Task: estimate the PBE result for CdZrSb2 (P3m1).
Answer: a 4.740 angstrom, c 6.257 angstrom, density ρ 6.100 g cm⁻³ and mean NN distance 2.873 angstrom

When GaN (zincblende, wurtzite) at ambient pressure is measured, the density is 6.1 g/cm³ (300 K).
Q: What does rVV10 give for gallium mononitride (P63/mmc) (at 1.5 GPa)?
A: The a is 3.220 angstrom, the c is 6.773 angstrom, the density ρ is 4.572 g cm⁻³, the mean NN distance is 1.859 angstrom, the shortest N nearest-neighbour distance is 1.859 angstrom and the longest N–neighbour distance in the first coordination sphere is 1.859 angstrom.